Computed values

Compound  Space group  Functional  Calculated energy gap [eV]
Ga5P2As2Sb  R3m  PBE0  1.18